Computed values

Mn3Ru2CoAs3 [Amm2], (010) surface, 5.5 Å film; DFT-PBEsol; work function: 4.3 eV
tetragonal La8Si5As [I-4], neutral lanthanum vacancy defect (Vac_La) (site 2 of 2), 28 atoms per supercell; WC (remark: doubtful: the average over energy may be far from the value at the Fermi level itself, and can even change the other way); density of states within about 0.4 eV of the Fermi level: 0.688 states/eV per atom
tetragonal AgCu2Al [P4mm], neutral copper vacancy defect (Vac_Cu) (8-fold site), 32 atoms per supercell; DFT-PBEsol; density of states within about 0.4 eV of the Fermi level: 0.285 states/eV per atom
(100)-oriented orthorhombic Fe3Ni2 surface [Pmna], 8.0 Å slab; DFT-r2SCAN; work function: 4.8 eV
orthorhombic Sc5PS4 [Immm]; DFT-PBEsol; elastic Debye temperature: 524.0 K
orthorhombic Fe3B4 [Immm], boron-site carbon (C_B) (9-fold site), site fraction 1/20; DFT-r2SCAN; density of states within about 0.4 eV of the Fermi level: 0.442 states/eV per atom; spin polarisation near the Fermi level: -31.62 %; net spin moment of the cell: 26.32 μB; largest spin moment on one atom: 2.132 μB
(11-20)-oriented rhombohedral MgCd3ZnTe5 surface [R3m], 9.0 Å slab; DFT-HSE06; electron affinity: 3.5 eV
(111)-oriented cubic Li2PtH6 surface [Fm-3m], 3.8 Å slab; DFT-PBEsol; electron affinity: 2.5 eV
MoRh2Cu [I4/mmm]; MACE-MPA-0 (machine-learned potential) (remark: without LO-TO splitting); highest zone-center phonon frequency: 208 cm-1
Fe2IrRh6 [C2/m], (001) surface, 19.3 Å film; DFT-PBEsol; work function: 5.1 eV
rhombohedral Y6MoO12 [R-3], yttrium-site titanium (Ti_Y), site fraction 1/12; DFT-PBEsol; substitution energy: 1.5 eV
(10-10)-oriented hexagonal Y3ZnGa3Ge2 surface [P-62m], 18.3 Å slab; DFT-PBEsol; calculated band gap: 0.0 eV
A15 Ti3Ir [Pm-3n], titanium-site palladium (Pd_Ti), site fraction 1/24; DFT-r2SCAN; substitution energy: -0.7 eV
(10-10)-oriented hexagonal Ba2LaAg6 surface [P6/mmm], 7.2 Å slab; DFT-r2SCAN; mean distance to the nearest neighbour: 2.925 Å; distance between the film's outermost nuclei: 4.664 Å; shortest distance between two atoms: 2.679 Å
cubic Cs2AgPbCl6 [Fm-3m]; SevenNet-0 (machine-learned potential); longitudinal speed of sound in a polycrystal: 2.673 km/s; transverse speed of sound in a polycrystal: 1.185 km/s; elastic Debye temperature: 124.6 K
(110)-oriented tetragonal In2PSb surface [I-42d], 4.4 Å slab; DFT-PBEsol; ionization energy: 5.1 eV